crystal; method; remark; result
junction between β-Ga2O3 and β-(AlxGa1−x)2O3 (x = 0.125) grown on β-Al0.75Ga1.25O3(001); a dielectric-dependent hybrid+SOC; -; "conduction-band edge of β-Al0.25Ga1.75O3 above that of β-Ga2O3 0.193 eV; calculated energy gap of β-Ga2O3 5.210 eV; calculated energy gap of β-Al0.25Ga1.75O3 5.407 eV"
junction between CdSe and Cd0.5625Mg0.4375S0.25Se0.75 grown on ZnTe(001); HSE06+SOC; -; "conduction-band edge of Cd0.5625Mg0.4375S0.25Se0.75 above that of CdSe 0.519 eV; valence-band edge of CdSe above that of Cd0.5625Mg0.4375S0.25Se0.75 0.358 eV; calculated energy gap of CdSe 1.381 eV; calculated energy gap of Cd0.5625Mg0.4375S0.25Se0.75 2.258 eV"
junction between LaGaO3 and KTaxNb1−xO3 (x = 0.5) grown on K0.5Ag0.5NbO3(001); a dielectric-dependent hybrid+SOC; this method failed a lab check: barrier for electrons; conduction-band edge of KTa0.5Nb0.5O3 above that of LaGaO3 -2.219 eV
junction between SrxPb1−xSnO3 (x = 0.5) and SrxCa1−xZrO3 (x = 0.5) grown on Sr0.5Ca0.5ZrO3(001); a dielectric-dependent hybrid+SOC; this method failed a lab check: barrier for electrons; conduction-band edge of Sr0.5Ca0.5ZrO3 above that of Sr0.5Pb0.5SnO3 1.750 eV
In0.375Al0.625As/GaAs0.6875Sb0.3125 on In0.9375Ga0.0625P(001); HSE06+SOC; -; "conduction-band edge of GaAs0.6875Sb0.3125 above that of In0.375Al0.625As -0.332 eV; valence-band edge of In0.375Al0.625As above that of GaAs0.6875Sb0.3125 -0.644 eV; calculated energy gap of In0.375Al0.625As 1.665 eV; calculated energy gap of GaAs0.6875Sb0.3125 0.689 eV"
junction between ZnS1−xSex (x = 0.875) and ZnxCd1−xS (x = 0.4375) grown on ZnSe(110); HSE06+SOC; -; "conduction-band edge of Zn0.4375Cd0.5625S above that of ZnS0.125Se0.875 -0.412 eV; valence-band edge of ZnS0.125Se0.875 above that of Zn0.4375Cd0.5625S 0.576 eV; calculated energy gap of ZnS0.125Se0.875 2.343 eV; calculated energy gap of Zn0.4375Cd0.5625S 2.507 eV"
junction between InxGa1−xAs (x = 0.75) and GaAs1−xSbx (x = 0.625) grown on InP(001); HSE06+SOC; -; "conduction-band edge of GaAs0.375Sb0.625 above that of In0.75Ga0.25As 0.633 eV; valence-band edge of In0.75Ga0.25As above that of GaAs0.375Sb0.625 -0.433 eV; calculated energy gap of In0.75Ga0.25As 0.448 eV; calculated energy gap of GaAs0.375Sb0.625 0.648 eV"
junction between In0.625Al0.375As0.5P0.5 and InP grown on InP(001); HSE06+SOC; -; "conduction-band edge of InP above that of In0.625Al0.375As0.5P0.5 -0.274 eV; valence-band edge of In0.625Al0.375As0.5P0.5 above that of InP 0.077 eV; calculated energy gap of In0.625Al0.375As0.5P0.5 1.581 eV; calculated energy gap of InP 1.384 eV"